{"compound": "tetragonal tripotassium orthovanadate", "space_group": "I-42m", "method": "r²SCAN, for one domain at 0 K", "size of the longitudinal piezoelectric coefficient d along c [pC/N]": 0.0}